Simulation summary

Calculations on the Ag-Zn-Ga compound Ag3Zn8Ga2 (space group R-3m) with r2SCAN yield a mean Bader basin volume (Ag) of 19.2 Å³, a mean Bader basin volume (Zn) of 14.7 Å³ and a mean Bader basin volume (Ga) of 17.4 Å³.

Calculations on Tl3Cr2PuTe6 (space group C2/m) with r2SCAN+rVV10 yield an energy of formation of -0.60 eV per atom.